{"compound": "CHf2N (10-14) surface", "space_group": "R-3m", "system": "slab: large", "method": "RPBE", "adsorption energy of O by RPBE [eV]": 0.172}
{"compound": "Li5Sr3Cd2", "space_group": "Cmmm", "method": "r2SCAN+rVV10", "mean surface energy of the equilibrium shape [J/m²]": 0.50, "share of the equilibrium shape on its main form of face [%]": 31, "flatness of the equilibrium shape": 1.138, "elongation of the equilibrium shape": 1.1, "sphericity of the equilibrium shape": 0.94, "formation energy of a 5 nm particle [eV per atom]": 0.031}
{"compound": "Cd2PSb3Si2", "space_group": "C2", "method": "DFT (r2SCAN)", "formation energy [eV per atom]": -0.04}
{"compound": "Zr3N2", "space_group": "R-3c", "system": "dilute Sc solute", "method": "DFT (r2SCAN)", "heat of solution of Sc [eV]": 0.00, "heat of solution of Sc at saturation [eV]": 0.84, "change of volume by one atom of Sc [Å³]": -1.0}
{"compound": "C6O2F4", "space_group": "P21/c", "method": "r2SCAN+rVV10", "lattice energy [kJ/mol]": 97.1}
{"compound": "AlN3SiSr", "space_group": "Pmc21", "method": "DFT (r2SCAN)", "shear modulus [GPa]": 103, "Young's modulus [GPa]": 257}
{"compound": "wurtzite-derived Mg2SbN3", "space_group": "Cmc21", "method": "hybrid DFT (HSE06)", "least vertical distance from the electrons' band to the next, near its edge, in HSE06, up to 5 eV [eV]": 2.45}
{"compound": "Ag2Al3Ba", "space_group": "P6/mmm", "method": "DFT (r2SCAN)", "shear modulus [GPa]": 41, "Young's modulus [GPa]": 103}
{"compound": "Tc3FeAl4", "space_group": "Pmma", "system": "(103) surface", "method": "DFT (r2SCAN)", "surface energy [J/m²]": 2.09}
{"compound": "SiTe4Tl2Zn", "space_group": "I-42m", "method": "r2SCAN+rVV10", "energy of the cheapest swap of two unlike atoms [eV]": 0.51}
{"compound": "Ca2ZnAs2", "space_group": "Cmc21", "method": "DFT (r2SCAN)", "density [g/cm³]": 4.14, "energy above competing phases [meV/atom]": -69, "cohesive energy [eV/atom]": 3.44}
{"compound": "cubic pyrochlore Ge2O7Y2", "system": "temperature: 300", "method": "Boltzmann equation in PET-MAD, on a structure that the potential relaxed and DFT didn't", "mean lattice thermal conductivity at 300 K by the Boltzmann equation in a learned potential [W/(m K)]": 8.47, "lattice thermal conductivity in its best direction at 300 K by the Boltzmann equation in a learned potential [W/(m K)]": 8.47, "lattice thermal conductivity in its worst direction at 300 K by the Boltzmann equation in a learned potential [W/(m K)]": 8.47, "ratio of the best direction's lattice thermal conductivity to the worst's at 300 K by the Boltzmann equation in a learned potential": 1.00, "mean lattice thermal conductivity with one isotope of each element at 300 K by the Boltzmann equation in a learned potential [W/(m K)]": 8.51, "mean width of the phonons, as a share of their frequency, at 300 K by the Boltzmann equation in a learned potential [%]": 1.88}